DFT results

- Cs2Li14Pb3O14 in Immm: r2SCAN meta-GGA mean electron mass 0.62 electron masses
- orthorhombic Cr<sub>2</sub>NiB<sub>2</sub> in Immm: r2SCAN meta-GGA mean electron mass 2.20 electron masses
- monoclinic Sr<sub>3</sub>Sc<sub>2</sub>Bi<sub>4</sub> in C2/m: r²SCAN+rVV10 mean electron mass 2.70 electron masses
- monoclinic TlAg<sub>2</sub>SrCl<sub>8</sub> in P2/m: r²SCAN+rVV10 mean electron mass 3.90 electron masses
- monoclinic CH<sub>6</sub>MnN<sub>10</sub> in P2<sub>1</sub>/c: r²SCAN+rVV10 mean electron mass 3.00 electron masses
- CaGa2O4 in P21/c: r2SCAN meta-GGA mean electron mass 0.39 electron masses
- monoclinic C<sub>4</sub>H<sub>10</sub>ClF<sub>2</sub>N in P2<sub>1</sub>/c: r²SCAN+rVV10 mean electron mass 1.10 electron masses
- rhombohedral Hf<sub>3</sub>N<sub>4</sub> in R-3m: r2SCAN meta-GGA mean electron mass 0.64 electron masses
- orthorhombic Sr<sub>2</sub>HgP<sub>2</sub> in Cmc2<sub>1</sub>: r²SCAN+rVV10 mean electron mass 0.19 electron masses
- alpha-OsP<sub>4</sub> in P2<sub>1</sub>/c: r2SCAN meta-GGA mean electron mass 0.56 electron masses
- tetragonal Rb<sub>4</sub>Hg<sub>3</sub>Cl<sub>10</sub> in I4/mmm: r²SCAN+rVV10 mean electron mass 0.37 electron masses
- monoclinic ordered SnSe<sub>0.5</sub>S<sub>1.5</sub> in Cm: r²SCAN+rVV10 mean electron mass 0.49 electron masses
- rhombohedral CsCrF<sub>6</sub> in R-3m: r²SCAN+U mean electron mass 18.00 electron masses
- monoclinic PdPBr<sub>3</sub> in C2/m: r²SCAN+rVV10 mean electron mass 2.50 electron masses
- trigonal RbAgTeCl<sub>6</sub> in P312: r²SCAN+rVV10 mean electron mass 2.00 electron masses
- InAlS3 in P61: r2SCAN meta-GGA mean electron mass 0.77 electron masses